Compound & System & Functional & Remark & Lower limit of log10 of the uptake rate on Cu(111) over that on SiO2 (350 °C) \\
\hline
bare Cu(111) surface relative to amorphous SiO$_2$ with 4.1 OH nm⁻² & initial uptake of bis(tert-butylimido)bis(dimethylamido)molybdenum with no inhibitor, partial pressure of the precursor: 10 Pa & transition-state theory on r2SCAN+rVV10 (no better than guessing on published processes) & this method missed its lab check on sticking probabilities; first steps on ideal surfaces, not a film's selectivity; one patch of a glass that a learned potential made; the limits are for a further step that takes 1 s or no time; the slab has a lower form; this approach missed its lab check on selectivity; uptake on SiO2 may be too high & -1.3 \\